DFT results

[B2GP-PLYP-D3(BJ)//ωB97X-D3(BJ)] electron-impact dissociative attachment of HfF2Cl2 gas forming HfFCl2 and F⁻ (remark: not checked against measurements): thermochemical threshold at 0 K = 3.52 eV
[r2SCAN-D4//PBE0-D3(BJ)] gas-phase reaction Mg(OEt)2 → MgH(OEt) + MeCHO (remark: not checked against measurements): enthalpy of reaction at 298 K = 170.9 kJ/mol
[RPBE-D3//r2SCAN+rVV10] acetylacetone (enol) adsorbed on Si(100)-(2×1), with one H on each dimer atom, coverage 0.85 per nm², intact (remark: not checked against measurements; at best metastable, as a reacted form is lower in r2SCAN+rVV10): E_ad (negative values indicate attraction to the surface) = -0.28 eV
[r2SCAN + T-matrix and Boltzmann transport] GaInZnO4 [R3m, rhombohedral], Fe dopant on a Ga site, modeled as ordered, defect of charge +1 with 4 unpaired spins, ignoring phonon scattering by free carriers, mean over all directions (remark: this method missed its lab check on dopants that give free carriers; the defect's scattering is probably a little low; leaves out scattering by the defect's spin or reorientation; the change in the bonds probably reaches beyond the atoms calculated; the real, disordered material conducts heat much less well): concentration of defects at which the phonon thermal conductivity at room temperature falls by 10% = 3.4e+20 cm^-3
[ωB97X-D3(BJ)] gaseous B(OiPr)3, name: triisopropoxyborane: centre-to-ligand B–O distance = 1.369 Å, bond angle ∠(O–B–O) = 120 degrees
[RPA@PBEsol//r2SCAN+rVV10] HfCl4 on fluorinated α-Al2O3(0001), bridging F density 15.3 × 10¹⁴ cm⁻², not dissociated, surface concentration 0.73E14 cm-2 (remark: not checked against measurements): E_ad (negative values indicate attraction to the surface) = -0.24 eV
[HSE06] beta-Ga2O3 [C2/m], Ta on Ga's site, on the 4i site with 6 O neighbours at a mean 2.00 Å (remark: a lower state may be missing): ZPL energy for hole capture by the +1 charge state = 3.83 eV, relaxation energy E_rel (hole capture, initial charge +1) = 1.03 eV, average vibrational quantum for hole capture by a center of charge +1 = 74 meV, lower bound on the Huang–Rhys factor S for hole capture in charge state +1 = 14.0, classical barrier height E_b for nonradiative h⁺ capture at q = +1 = 1.90 eV, luminescence band maximum for radiative capture of a hole by the defect with charge +1 = 2.80 eV
[PBE0-D3(BJ)//ωB97X-D3(BJ)] gas-phase dissociative ionization e⁻ + LaCl2(NMe2) → LaCl(NMe2) + Cl⁺ + 2 e⁻ (remark: not checked against measurements): thermochemical threshold at 0 K = 18.28 eV
[PBEsol (partly with r2SCAN force constants) + T-matrix and Boltzmann transport] rutile GeO2 [P42/mnm], P on Ge's site, charge +1, no free-carrier scattering, 1e20 defects/cm³ (remark: the same calculation in r2SCAN missed its lab check on dopants that give free carriers): mode-averaged phonon scattering rate at 1.5 THz due solely to defect-induced mass disorder = 0.060 ns⁻¹, mode-averaged phonon scattering rate at 2 THz due solely to defect-induced mass disorder = 0.19 ns⁻¹, mode-averaged phonon scattering rate at 3 THz due solely to defect-induced mass disorder = 1.0 ns⁻¹, mode-averaged phonon scattering rate at 4 THz due solely to defect-induced mass disorder = 4.3 ns⁻¹, mode-averaged phonon scattering rate at 6 THz due solely to defect-induced mass disorder = 26 ns⁻¹, mode-averaged phonon scattering rate at 8 THz due solely to defect-induced mass disorder = 33 ns⁻¹
[ωB97X-D3(BJ)] gaseous TaMeCl3, name: trichloro(methyl)tantalum: R_Ta–C = 2.124 Å, centre-to-ligand Ta–Cl distance = 2.284 Å, smallest angle subtended at tantalum by its carbon and chlorine neighbours = 99 degrees, widest angle at tantalum between Ta–C and Ta–Cl bonds = 116 degrees, smallest chlorine–tantalum–chlorine angle = 107 degrees, largest Cl–Ta–Cl bond angle = 128 degrees
[HSE06] zincite (ZnO), Pt dopant on a Zn site, charge +1, spin 1/2, about Cs symmetry, nucleus: Zn with 4 O at 1.96 to 1.97 Å, 3.51 Å from the atom with the most spin, mean of 2 alike (remark: the isotropic part lacks core polarization): isotropic hyperfine coupling constant of ⁶⁷Zn = -1.36 MHz, ⁶⁷Zn anisotropic hyperfine constant b (A∥ = a + 2b) = 0.68 MHz
[r2SCAN+rVV10] ZrCl4/r-SnO2(110) (clean), not dissociated, surface concentration 0.78E14 cm-2 (remark: not checked against measurements; partly dissociated, with a bond stretched by over 18%; depends on the slab's thickness; at best metastable, as a reacted form is lower in r2SCAN+rVV10): E_ad (negative values indicate attraction to the surface) = -3.34 eV
[PBEsol on rescaled r2SCAN geometries] AlNi [Pm-3m, cubic], freestanding [100]-oriented nanowire, 2.14 nm in diameter,, 88 atoms per unit cell, composition Al44Ni44 (remark: this method missed its lab check on elements' work functions): work function Φ = 4.56 eV
[DD-PBE0 on HSE06 geometries] alpha-GaN, P dopant on a N site, charge +1, spin 1/2, about C1 symmetry, nucleus: Ga with 3 N at 1.92 to 1.93 Å and 1 P at 2.23 Å, 2.23 Å from the atom with the most spin (remark: the isotropic part lacks core polarization): gallium-69 contact hyperfine constant = -49.1 MHz, dipolar hyperfine coupling T(⁶⁹Ga) (A∥ = A_iso + 2T) = 1.32 MHz
[PBE0-D3(BJ)//ωB97X-D3(BJ)] gas-phase ion-pair formation e⁻ + SiMe2(OH)2 → SiMe(OH)2⁺ + CH3⁻ + e⁻ (remark: not checked against measurements): thermochemical threshold at 0 K = 10.36 eV
[HSE06] tetragonal MgF2, Ge dopant on a Mg site: nearest-neighbour Ge–F distance, charge state +2 = 1.80 Å, magnitude of the Ge displacement from its lattice site for defect charge +2 = 0.00 Å, nearest-neighbour Ge–F distance, charge state -1 = 2.17 Å, magnitude of the Ge displacement from its lattice site for defect charge -1 = 0.02 Å